compound	symmetry	system	theory	result
IrO₂ (iridium dioxide)	P4₂/mnm	neutral oxygen-site vacancy (V(O)), O-rich growth conditions	r2SCAN	formation energy of the unrelaxed defect 4.13 eV; change in net magnetisation 0.0 μ_B
V₅Ge₃	I4/mcm	neutral germanium-site vacancy (v(Ge)), lattice site 4a (0 0 0.25), μ_Ge at the Ge-rich limit	r2SCAN	formation energy of the unrelaxed defect 2.25 eV; change in net magnetisation 0.0 μ_B
hexagonal tungsten bronze-type aluminum trifluoride	-	neutral fluorine-site vacancy (V(F)), Wyckoff 4c, x = 0, y = 0.03, z = 0.25, fluorine-rich	r2SCAN	formation energy of the unrelaxed defect 7.31 eV; change in net magnetisation 1 μ_B
M-type gadolinium tantalate	C2/c	neutral tantalum-site vacancy (V(Ta)), Ta-rich growth conditions	r2SCAN	formation energy of the unrelaxed defect 19.18 eV; change in net magnetisation 1 μ_B
BaYCuS₃	Cmcm	neutral barium-site vacancy (V(Ba)), Ba-rich growth conditions	r2SCAN	formation energy of the unrelaxed defect 6.53 eV; change in net magnetisation 0.0 μ_B
HfZr₄N	C2/c	neutral nitrogen-site vacancy (V(N)), N-rich growth conditions	r2SCAN	formation energy of the unrelaxed defect 4.15 eV; change in net magnetisation 0.0 μ_B
TiS₂ (titanium(IV) sulfide)	R3̄m	neutral sulfur-site vacancy (V(S)), S-rich growth conditions	r²SCAN+rVV10	formation energy of the unrelaxed defect 3.21 eV; change in net magnetisation 0.0 μ_B
Tm3FeSi3	C2/m	neutral Fe vacancy, Fe-rich	r2SCAN	formation energy of the unrelaxed defect 1.45 eV; net magnetic moment change without the 4f contribution 1.6 μ_B
ScRh3B	Pm-3m	neutral B vacancy, B-rich	r2SCAN	formation energy of the unrelaxed defect 1.71 eV; change in net magnetisation 0.0 μ_B
SrCaPdO₃	C2/m	neutral palladium-site vacancy (V(Pd)), Pd-rich growth conditions	r2SCAN	formation energy of the unrelaxed defect 3.14 eV
Lu₄Hf₃O₁₂	P1̄	neutral lutetium-site vacancy (V(Lu)), 2i site at (0.31, 0.13, 0.61), Lu-rich conditions	r2SCAN	formation energy of the unrelaxed defect 15.61 eV; change in net magnetisation 1 μ_B
3R-NbS2	R3m	neutral S vacancy, site 3a at 0 0 0.42, S-rich	r²SCAN+rVV10	formation energy of the unrelaxed defect 3.27 eV; change in net magnetisation 1.9 μ_B
MgZnSe2	P-4m2	neutral Se vacancy, Se-rich	r²SCAN+rVV10	formation energy of the unrelaxed defect 4.68 eV; change in net magnetisation 0.0 μ_B
Sr2ZnGe2OS6	P-421m	neutral O vacancy, O-rich	r2SCAN	formation energy of the unrelaxed defect 4.36 eV; change in net magnetisation 0.0 μ_B
Ba5ScTi4O15	Cm	neutral Ti vacancy, site 2a at 0.1 0 0.46, Ti-rich	r2SCAN	formation energy of the unrelaxed defect 16.91 eV; change in net magnetisation -1.4 μ_B
Y₂PtSi₃	P6/mmm	neutral silicon-site vacancy (V(Si)), Si-rich growth conditions	r2SCAN	formation energy of the unrelaxed defect 2.58 eV; change in net magnetisation 0.0 μ_B
CaAl2O(BO3)2	R-3c	neutral O vacancy, site 6a at 0 0 0.25, O-rich	r2SCAN	formation energy of the unrelaxed defect 6.60 eV; change in net magnetisation 0.0 μ_B
KTaP₂O₆(P₂O₇)	P2₁2₁2₁	neutral potassium-site vacancy (V(K)), K-rich growth conditions	r2SCAN	formation energy of the unrelaxed defect 7.50 eV; change in net magnetisation 1 μ_B
Ga₂GeO₅	Cmcm	neutral oxygen-site vacancy (V(O)), 8f site at (0, 0.05, 0.62), O-rich conditions	r2SCAN	formation energy of the unrelaxed defect 5.28 eV; change in net magnetisation 0.0 μ_B
Mg₁₄CdZnO₁₆	P4/mmm	neutral zinc-site vacancy (V(Zn)), Zn-rich growth conditions	r2SCAN	formation energy of the unrelaxed defect 6.23 eV
Sr2Cu2CoO2S2	I4/mmm	neutral Co vacancy, Co-rich	r2SCAN	formation energy of the unrelaxed defect 2.31 eV; change in net magnetisation 1 μ_B
GaNbO4	C2/m	neutral Nb vacancy, Nb-rich	r2SCAN	formation energy of the unrelaxed defect 18.85 eV; change in net magnetisation 1 μ_B
gamma-tantalum oxynitride	-	neutral oxygen-site vacancy (V(O)), 4i site at (0.36, 0, 0.79), O-rich conditions	r2SCAN	formation energy of the unrelaxed defect 6.23 eV; change in net magnetisation 0.0 μ_B
L12 titanium trialuminide	Pm3̄m	neutral aluminum-site vacancy (V(Al)), Al-rich growth conditions	r2SCAN	formation energy of the unrelaxed defect 1.23 eV; change in net magnetisation 0.0 μ_B
BaZnOS	Cmcm	neutral S vacancy, S-rich	r2SCAN	formation energy of the unrelaxed defect 4.23 eV; change in net magnetisation 0.0 μ_B
NASICON-type AgSn₂(PO₄)₃	-	neutral phosphorus-site vacancy (V(P)), P-rich growth conditions	r2SCAN	formation energy of the unrelaxed defect 16.53 eV; change in net magnetisation 1 μ_B
Ni₂TiGe	Fm3̄m	neutral titanium-site vacancy (V(Ti)), Ti-rich growth conditions	r2SCAN	formation energy of the unrelaxed defect 2.15 eV; change in net magnetisation 0.0 μ_B
D019 MoCo₃	-	neutral molybdenum-site vacancy (V(Mo)), Mo-rich growth conditions	r2SCAN	formation energy of the unrelaxed defect 3.24 eV; change in net magnetisation 2.9 μ_B
AuSn	Pnma	neutral gold-site vacancy (V(Au)), Au-rich growth conditions	r2SCAN	formation energy of the unrelaxed defect 0.89 eV
Sc₃ZnN	Pm3̄m	neutral nitrogen-site vacancy (V(N)), N-rich growth conditions	r2SCAN	formation energy of the unrelaxed defect 5.08 eV; change in net magnetisation 0.0 μ_B
Zr8C5N3	R-3m	neutral N vacancy, N-rich	r2SCAN	formation energy of the unrelaxed defect 3.98 eV; change in net magnetisation 0.0 μ_B
Sr2Zn2As3	C2/m	neutral Sr vacancy, site 4i at 0.23 0 0.84, Sr-rich	r2SCAN	formation energy of the unrelaxed defect 3.47 eV; change in net magnetisation 0.0 μ_B